DFT results

With BEEF-vdW, we obtain for ordered Ag2Te0.5Se1.5S in Cm, no. 8 (remark: doubtful: it includes the strain energy of another functional's geometry) an Ag4TeSe5–Ag4TeS5 mixing energy (I4/m endmembers as reference) of 2.376 meV per atom.